According to r2SCAN+rVV10//rev-vdW-DF2, SiH3N(CH3)2 on Si-terminated tetragonal MoSi2(112) with 8.1 preadsorbed Cl atoms per nm² (slab area 1.24 × 10⁻¹⁴ cm² per cell) (remark: the same calculation in rev-vdW-DF2 missed its lab check on clean surfaces; the surface itself rearranges; the layer has a lower arrangement that the search missed; may include a further rebuilding of the surface) has an E_ads (negative if bound) of -0.53 eV. According to optB88-vdW//rev-vdW-DF2, SiH2I2 on Ni/Si-terminated NiSi(111) with 7.8 preadsorbed Ni atoms/nm² (slab area 1.16 × 10⁻¹⁴ cm² per cell) (remark: the same calculation in rev-vdW-DF2 missed its lab check on clean surfaces; the surface itself rearranges; an adsorbate has partly split; an adsorbed state may be short-lived; it may split as it lands) has an E_ads (negative if bound) of -3.68 eV.